amorphous HfO<sub>2</sub> surface with an OH density of 6.7 nm⁻², reaction O-H* + HfI4 → O-HfI3* + HI at a full inhibitor layer of bis(dimethylamino)dimethylsilane (bound by SiMe2(NMe2)2 + H* → SiC4H12N* + C2H7N; 1.7 per nm²), A = 1.19 nm² per cell by r2SCAN+rVV10 (remark: an unconfirmed saddle; one patch of a glass that a learned potential made; other bonds change too) => Bader charge of the reacting H atom at the transition state 0.19 e, Bader charge of the reacting Hf atom at the transition state 2.47 e, Bader charge of the reacting I atom at the transition state -0.26 e
hydroxylated monoclinic ZrO2(-111), with 4.5 bridging OH per nm², reaction [C4H8O]H* + HfCl4 → [C4H8O]HfCl3* + HCl at a full inhibitor layer of butanal (bound by butanal + H* → C4H9O*; 3.0 per nm²), 1.33 nm² cell by r2SCAN+rVV10 (remark: an unconfirmed saddle) => Bader charge of the reacting H atom at the transition state 0.48 e, Bader charge of the reacting O atom at the transition state -1.21 e, Bader charge of the reacting Hf atom at the transition state 2.55 e, Bader charge of the reacting Cl atom at the transition state -0.52 e